(100)-oriented beta-MgSO₄ surface, top layer half a layer of Mg, then 3 O by r2SCAN -> height of occupied surface states above the valence-band maximum (VBM) 0.25 eV, E_CBM − ESS (lowest unoccupied surface state) 0.31 eV, azimuthally averaged tensile surface stress -1.5 N/m
D022 VPt3 [I4/mmm], (112) surface, ending in VPt3 over VPt3 by r2SCAN -> magnetization integrated within the sphere around each topmost V atom 1.76 μB
VSiO(PO4)2 [P4/ncc], (100) surface, ending in half a plane of O over P, half a plane of O, O, O, VSiO, O, O, 2 O, P, P, 2 O and O, from the bulk band edges by r2SCAN+U -> electron affinity χ 6.28 eV
(010)-oriented orthorhombic Mn₂SnS₄ surface [No. 65], top layer half a layer of SnS₂, then Mn₂S₂, from the bulk band edges by r2SCAN -> electron affinity χ 4.98 eV
(100)-oriented orthorhombic Nd₂NCl₃ surface [No. 60], top layer Cl, then Nd, from the bulk band edges by HSE06 (remark: 4f levels left out) -> E_vac − E_VBM 7.35 eV
orthorhombic CdBe₂Se₃ [No. 43], F incorporated on the Se sublattice (F_Se), site 16b at 0.03 0.42 0.62 by r2SCAN with HSE06 band edges (remark: further charges may be stable) -> 0–0 transition energy for hole capture starting from charge state -1 1.74 eV, lattice reorganization energy λ (h⁺ capture, initial q = -1) 0.49 eV, average phonon energy ⟨ħω⟩ for hole trapping at a defect of charge -1 30 meV, lower-bound estimate of the Huang–Rhys parameter S for hole trapping in charge state -1 16.2, classical nonradiative hole-trapping barrier (defect charge -1 before capture) 0.78 eV, PL peak position for radiative hole capture by the -1 charge state 1.24 eV
Dy2Mo2O7 [I41/a] by r2SCAN+U -> formation energy per atom -2.98 eV atom⁻¹
monoclinic BaZn₂(AsO₄)₂ [No. 14], As vacancy defect (Vac_As), site 4e at 0.06 0.09 0.74, in the growth that favours it most by r2SCAN with HSE06 band edges -> E_f(q = +3, EF = E_VBM) 2.06 eV, E_f(q = +2, EF = E_VBM) 2.10 eV, E_f(q = +1, EF = E_VBM) 3.86 eV, E_f(q = 0, EF = E_VBM) 6.29 eV, E_f(q = -1, EF = E_VBM) 9.20 eV, E_f(q = -2, EF = E_VBM) 12.52 eV
(11-1)-oriented monoclinic LuCu₂O₄ surface [No. 15], top layer O, then LuO and, on the other side, top layer O, then O and 3 Cu by r2SCAN -> average surface formation energy 1.60 J m-2, mean tensile surface stress τ (in-plane average) 1.1 N/m
monoclinic C₉H₆CrO₃ [No. 11], Cl incorporated on the O sublattice (Cl_O), site 4f at 0.43 0.06 0.28 by r2SCAN+rVV10 with HSE06 band edges -> 0–0 transition energy for electron capture starting from charge state +1 2.55 eV, relaxation energy for electron capture in charge state +1 0.78 eV, average phonon energy ⟨ħω⟩ for electron trapping at a defect of charge +1 79 meV, lower bound on the Huang–Rhys factor S for electron capture in charge state +1 9.8, classical electron capture barrier ΔEb (initial charge +1) 1.02 eV, Eem (radiative e⁻ capture, initial charge +1) 1.78 eV
GdMoO4Cl [C2/m], (001) surface, ending in O over Mo, from the bulk band edges by r2SCAN -> electron affinity χ 5.16 eV
Ca3Al2TiO8 [P21], (100) surface, ending in half a plane of O over 2 O by r2SCAN -> height of occupied surface states above the valence-band maximum (VBM) 0.49 eV, azimuthally averaged tensile surface stress 1.7 N/m
(100)-oriented orthorhombic Ca₂PO₃N surface [No. 62], top layer CaN, then half a layer of O, P and Ca by r2SCAN -> surface energy 1.29 J m-2
orthorhombic La₃In₅ [No. 63], neutral In vacancy defect (Vac_In), site 4c at 0 0.52 0.25, In-rich by r2SCAN -> unrelaxed defect formation energy 1.40 eV
orthorhombic PbZrO₃ [No. 38], migration of the Pb vacancy, ion charge: 2, path: the easiest by r2SCAN on a learned potential's paths -> Em 2.90 eV
Gd2CuO4 [Cmce], (111) surface, ending in half a plane of O over 2 Gd, from the bulk band edges by HSE06 -> electron affinity χ 3.20 eV